[r2SCAN+rVV10] BaSn2TeSe2 (P-3m1, trigonal): energy of formation = -0.99 eV per atom
[r²SCAN] LuHf2Be2Ge2 (Immm): net moment = 0.00 μB per atom
[r2SCAN+rVV10] BaGeAs2 (I-42d, tetragonal), temperature: 300: lattice thermal conductivity in its best direction at 300 K by the Boltzmann equation in r2SCAN = 0.93 W/(m K), mean lattice thermal conductivity with one isotope of each element at 300 K by the Boltzmann equation in r2SCAN = 0.81 W/(m K), share of the heat-carrying phonons' scattering that is by four-phonon collisions at 300 K by the Boltzmann equation in r2SCAN = 14.7 %, free path beyond which half of the heat is carried at 300 K by the Boltzmann equation in r2SCAN = 6.5 nm, lattice thermal conductivity along a at 300 K by the Boltzmann equation in r2SCAN = 0.93 W/(m K), lattice thermal conductivity along b at 300 K by the Boltzmann equation in r2SCAN = 0.93 W/(m K)
[r2SCAN+rVV10] Ag2TaNbO6 (R3): bulk modulus = 174 GPa
[r²SCAN] AlHf5N8 (F-43m, cubic): bulk modulus = 218 GPa
[r2SCAN with the coupling to phonons] δ′-LiAl3 (Pm-3m, cubic), spin-orbit: if heavy: Sommerfeld coefficient γ in r2SCAN, with any correction for spin-orbit coupling = 3.87 mJ/(mol K²)
[r2SCAN+U] Ag3Cu8AuO6 (P-1): energy of formation = -0.46 eV per atom
[r²SCAN] Ta2ReAu3 (P4/mmm): energy of formation = -0.11 eV per atom
[r²SCAN] Bi8SiF6 (P422, tetragonal): calculated band gap = 0.60 eV
[r2SCAN+rVV10] Cs3In13As10 (R3m, rhombohedral): net moment = 0.00 μB per atom
[Boltzmann equation in the hybrid HSE06] HfV3O8 (Pc, monoclinic), temperature: 300 (remark: without scattering by spins): mean lattice thermal conductivity at 300 K by the Boltzmann equation in HSE06 = 3.69 W/(m K), lattice thermal conductivity in its worst direction at 300 K by the Boltzmann equation in HSE06 = 3.15 W/(m K), ratio of the best direction's lattice thermal conductivity to the worst's at 300 K by the Boltzmann equation in HSE06 = 1.39
[r²SCAN] aluminum monosulfide (P2/m, monoclinic), temperature: 300: lattice thermal conductivity in its best direction at 300 K by the Boltzmann equation in r2SCAN = 20.08 W/(m K), mean lattice thermal conductivity with one isotope of each element at 300 K by the Boltzmann equation in r2SCAN = 11.45 W/(m K), share of the heat-carrying phonons' scattering that is by four-phonon collisions at 300 K by the Boltzmann equation in r2SCAN = 7.3 %, free path beyond which half of the heat is carried at 300 K by the Boltzmann equation in r2SCAN = 56.9 nm, lattice thermal conductivity along a at 300 K by the Boltzmann equation in r2SCAN = 9.02 W/(m K), lattice thermal conductivity along b at 300 K by the Boltzmann equation in r2SCAN = 20.08 W/(m K)
[r²SCAN] TbAl2Ge2 (P-3m1), (0001) surface: surface energy = 0.82 J/m²
[r²SCAN] BaAc2O4 (I-42d, tetragonal): density = 8.84 g/cm³, cohesive energy = 6.20 eV/atom
[PBEsol, of the electrons alone, at long wavelengths] ordered Hf0.875Ti0.125O2 (F-43m, cubic): refractive index = 2.323, birefringence = 0.000
[Boltzmann equation in PET-MAD, on a structure that the potential relaxed and DFT didn't] KAlSi7As2 (R3m), temperature: 300: share of the lattice thermal conductivity that is tunnelling between modes at 300 K by the Boltzmann equation in a learned potential = 0.93 %, share of the heat-carrying phonons' scattering that is by four-phonon collisions at 300 K by the Boltzmann equation in a learned potential = 15.4 %, free path beyond which half of the heat is carried at 300 K by the Boltzmann equation in a learned potential = 38.7 nm, lattice thermal conductivity along a at 300 K by the Boltzmann equation in a learned potential = 18.26 W/(m K), lattice thermal conductivity along b at 300 K by the Boltzmann equation in a learned potential = 18.26 W/(m K), lattice thermal conductivity along c at 300 K by the Boltzmann equation in a learned potential = 1.68 W/(m K)
[DD-r2SCANH with spin-orbit coupling] Ge4Si5O18 (C2, monoclinic): excess of the least direct gap over the band gap by DD-r2SCANH = 0.13 eV
[r2SCAN, of the electrons alone, at long wavelengths] Li4LuSc3C2O4 (C2/m, monoclinic): birefringence = 0.987, refractive index = 2.827
[r²SCAN] Lu3Mg2GaTi2O12 (I4_1/acd, tetragonal): volume = 11.6 Å³ per atom
[r²SCAN] Ga2AlAs3 (P3m1), (11-20) surface: ionization potential = 5.31 eV
[r2SCAN+rVV10] RbGaSb4 (Pnma, orthorhombic): density = 5.27 g/cm³, energy above competing phases = -47 meV/atom, cohesive energy = 2.82 eV/atom
[r²SCAN] SrCaSn2O6(102) surface (Pmmn, orthorhombic): surface energy = 1.15 J/m²
[anisotropic Eliashberg theory in r2SCAN] Ti2NbWC4 (P6_3/mmc, hexagonal): superconducting temperature by anisotropic Eliashberg theory in r2SCAN = 4.7 K
[r²SCAN] CdPt3O4 (Pm-3n, cubic): energy of formation = -0.63 eV per atom